Crystal; System; Theory; Remark; Decades of uptake selectivity, TiSi₂(001) over HfO₂, at 150 °C; Decades of uptake selectivity, TiSi₂(001) over HfO₂, at 250 °C
bare C54-TiSi2(001) versus amorphous HfO2 with 6.7 OH per nm²; "initial uptake of tetrakis(dimethylamido)hafnium after the inhibitor butanal (100 Pa; a full layer wherever it stays), precursor at 10 Pa"; transition-state theory on rev-vdW-DF2//r2SCAN+rVV10 (no better than guessing on published processes); "this method missed its lab check on sticking probabilities; first steps on ideal surfaces, not a film's selectivity; one patch of a glass that a learned potential made; the slab has a lower form; this approach missed its lab check on selectivity; uptake on HfO2 is rough; uptake on TiSi2(001) is rough"; -13.6; -13.1